{"compound": "GaAs", "system": "silicon-gallium pair (Si_As–Ga_As), charge 0, spin 1/2, about C1 symmetry, nucleus: As with 4 Ga at 2.46 to 2.48 Å, 3.82 Å from the atom with the most spin", "method": "DD-PBE0 on HSE06 geometries", "remark": "sensitive to the k-mesh; the isotropic part lacks core polarization", "isotropic ⁷⁵As hyperfine coupling a [MHz]": 21.5, "axial ⁷⁵As hyperfine coupling b (A∥ = a + 2b) [MHz]": 13.6}
{"compound": "antipolar orthorhombic (Pbca) Hf0.75Zr0.25O2 with Gd on 12.5% of the cation sites and compensating vacancies on 3.12% of the O sites", "system": "stress-free, one quasi-random Hf21Zr7Gd4O62 cell", "method": "HSE06 on r2SCAN+rVV10 geometries", "remark": "not checked against measurements; 4f levels left out", "highest filled level relative to the polar Pca21 phase's (aligned at the anions) [eV]": -0.06, "lowest empty level relative to the polar Pca21 phase's (aligned at the anions) [eV]": -0.05}
{"compound": "otherwise clean GaN(11-20)", "system": "reaction H2O(g) + C2H5* → OH* + C2H6(g) (exchange with a surface group; the molecule's H atom bonds to the surface group's C atom, and the rest of the molecule stays on the surface) at a surface Ga atom, a neighbouring N bears H, 1.14 nm² cell", "method": "r2SCAN+rVV10", "remark": "not checked against measurements", "adsorption energy before reaction (negative if bound) [eV]": -1.56, "reaction energy (from the separated reactants to the separated products) [eV]": -0.21, "reaction energy (from the separated reactants to the separated products, at the best site found) [eV]": -0.97, "reaction energy (from the separated reactants to the adsorbed products, before desorption) [eV]": -0.76, "desorption energy of the gaseous product [eV]": 0.55}
{"compound": "the aqueous cleavage of the Si-N bond of Si(NHSiH3)(NH2)2-NH2 (a cluster model of silicon nitride) by HO2⁻ (keeping its O-O bond)", "system": "3 further explicit waters, etchant at 1 mol/L, associative path", "method": "LC-ωPBE-D3(BJ)/SMD//B3LYP-D4", "remark": "this method missed its lab check; the change with temperature is unreliable; ωB97M-V's Si-N barriers are far below those from measured etch rates", "log10 of the Eyring rate per bond in s⁻¹ (80 °C, 1 mol/L of etchant)": 5.2}
{"compound": "InAl3As4", "space_group": "P-43m, no. 215", "system": "calcium replacing indium, ordered structure, atoms exchanged with the bulk elements", "method": "HSE06", "remark": "not converged with the cell's size; not checked against measurements", "formation energy with Fermi level at valence band top (charge 0) [eV]": 0.73}
{"compound": "hydroxylated HfO2 (monoclinic) (-111), 2.3 terminal + 2.3 bridging OH/nm^2", "system": "reaction O-H* + WCl5 → O-WCl4* + HCl (first ligand exchange), surface cell area 1.31 nm²", "method": "r2SCAN+rVV10", "remark": "not checked against measurements; other bonds change too", "adsorption energy before reaction (negative if bound) [eV]": -3.36}
{"compound": "2H-MoS2", "space_group": "P63/mmc, no. 194", "system": "niobium-fluorine pair (Nb_Mo–F_S), 2H polytype, at the measured lattice, charge 0, atom: Nb with 1 F at 2.22 Å and 5 S at 2.42 to 2.43 Å, part of the defect", "method": "HSE06 ΔSCF on r2SCAN geometries", "remark": "such values missed their lab check, which had only other elements", "core-level Nb 3d binding-energy shift (relative to Nb on Mo's site at charge -1) [eV]": 0.82}
{"compound": "bare Ir(111) surface", "system": "band of the bend of CH bonded to two C and Co (the 6th highest in wavenumber of 6 such; 4 modes per cell) at the reacting site after the step CoCp(CO)2 → Co(C5H5)(CO)* + CO*, 1.0 nm² supercell", "method": "rev-vdW-DF2", "remark": "not checked against measurements; the product may have lower forms", "infrared intensity (per cell, field normal to the surface) [km/mol]": 30}